Within r2SCAN, a neutral Al interstitial in Hf2Al3 [Fdd2] (30-atom cell, Hf-rich) is found to have a defect formation energy of 4.18 eV.

Within r2SCAN, a Vac_Bi^0 center in BiCu [P63/mmc] (32-atom simulation cell, Bi-rich chemical potentials) (remark: doubtful) is found to have a defect formation energy of 0.93 eV.

Within PET-MAD-S 1.6 (machine-learned potential), a neutral Si vacancy (site 2 of 2) in Ge3Si [P3m1] (32-atom cell, Ge-rich) is found to have a defect formation energy of 2.73 eV.

A Vac_C^0 center (site 6 of 8) in C8Si7Sn [Pm] (32-atom host supercell, chemical potentials taken from the elemental phases) was studied in PET-OMat-S+D3(BJ) (machine-learned potential), where its defect formation energy equals 3.65 eV.

A Vac_Zn^0 center (site 3 of 3) in In2S6Zn3 [P3m1] (33-atom host supercell, chemical potentials taken from the elemental phases) was studied in SevenNet-0 (machine-learned potential) (remark: doubtful: it includes the strain energy of another functional's geometry), where its defect formation energy equals 1.22 eV.

A Li_Zn^0 center in Li3O6SbZn2 [C2/m] (36-atom host supercell, chemical potentials taken from the elemental phases) was studied in PET-OMat-S (machine-learned potential), where its defect formation energy equals -0.52 eV.

A Vac_Nb^0 center in A15 niobium-germanium (32-atom simulation cell, Nb-rich chemical potentials) was studied in TPSS (remark: doubtful: it includes the strain energy of another functional's geometry), where its defect formation energy equals 1.96 eV.

A neutral Si vacancy (site 1 of 2) in GeSi3O8 [Immm] (48-atom cell, from the pure elements) was studied in PBEsol, where its defect formation energy equals 14.49 eV.

Within PET-OMat-S (machine-learned potential), a neutral As-on-Ga antisite in InGaNAs [R3m] (28-atom cell, from the pure elements) is found to have a defect formation energy of 1.66 eV.

A Mo_i^0 center in MoNTi [P31m] (27-atom host supercell, chemical potentials taken from the elemental phases) was studied in PET-MAD-S 1.6 (machine-learned potential), where its defect formation energy equals 6.45 eV.

Within PET-OMAD-S (machine-learned potential), a neutral In vacancy (site 1 of 2) in InAl2Sb3 [P1] (24-atom cell, from the pure elements) is found to have a defect formation energy of 2.36 eV.

Within PBE, a Vac_Te^0 center (next to 3 Sc) in a sheet of BiSSc3Se2Te3 (20-atom host supercell, chemical potentials taken from the elemental phases) is found to have a defect formation energy of 2.64 eV.

Within PBE, a Vac_S^0 center (3-fold site) in B2MgS6Sr2 [C2/m] (33-atom host supercell, chemical potentials taken from the elemental phases) (remark: doubtful: it includes the strain energy of another functional's geometry) is found to have a defect formation energy of 3.46 eV.

Within SevenNet-l3i5 (machine-learned potential), a Vac_Ti^0 center in S4TiZr [P-3m1] (24-atom host supercell, chemical potentials taken from the elemental phases) (remark: doubtful: it includes the strain energy of another functional's geometry) is found to have a defect formation energy of 7.43 eV.

A Pt_Al^0 center (13-fold site) in Al2Pt3Zn3 [Pm] (32-atom host supercell, chemical potentials taken from the elemental phases) was studied in r2SCAN, where its defect formation energy equals 0.83 eV.

Within MACE-MPA-0 (machine-learned potential), a Vac_Sn^0 center (site 1 of 2) in tin nitride [P31c] (28-atom simulation cell, N-rich chemical potentials) is found to have a defect formation energy of 7.71 eV.

A Vac_In^0 center in InLaPt4 [I-4m2] (biaxially strained by +1% in the (001) plane, supercell of 24 atoms, pure-element chemical potentials) was studied in PET-OMAD-S (machine-learned potential), where its defect formation energy equals 0.94 eV.

A neutral Sb-on-Ga antisite in In3GaSbP3 [R3m] (32-atom cell, from the pure elements) was studied in r2SCAN, where its defect formation energy equals 1.93 eV.

Within LDA, a neutral In-on-Ga antisite (site 5 of 5) in In3Ga5N8 [P3m1] (48-atom cell, from the pure elements) (remark: doubtful: it includes the strain energy of another functional's geometry) is found to have a defect formation energy of 0.94 eV.

A Ga_In^0 center (next to 1 Ga and 3 S) in Ga2In2SSe3 [P3m1] (32-atom host supercell, chemical potentials taken from the elemental phases) was studied in PET-MAD-S 1.6+D3(BJ) (machine-learned potential), where its defect formation energy equals -0.08 eV.

A Vac_Sb^0 center (site 3 of 6) in Al2AsIn2Sb3 [Pm] (32-atom host supercell, chemical potentials taken from the elemental phases) was studied in r2SCAN+rVV10+SOC (remark: doubtful: it includes the strain energy of another functional's geometry), where its defect formation energy equals 3.15 eV.

Within LDA, a Vac_S^0 center (next to 3 Mo) in MoS2Se2W [P3m1] (24-atom host supercell, chemical potentials taken from the elemental phases) (remark: doubtful: it includes the strain energy of another functional's geometry) is found to have a defect formation energy of 3.73 eV.

A neutral Ta vacancy (8-fold site) in hexagonal Ta5Si3 [P63/mcm] (32-atom cell, Ta-rich) was studied in BLYP (remark: doubtful: it includes the strain energy of another functional's geometry), where its defect formation energy equals 0.25 eV.

Within PET-OMat-S (machine-learned potential), a Cu_i^0 center in NbSe3TeW [P3m1] (24-atom host supercell, chemical potentials taken from the elemental phases) (remark: doubtful: it includes the strain energy of another functional's geometry) is found to have a defect formation energy of 0.74 eV.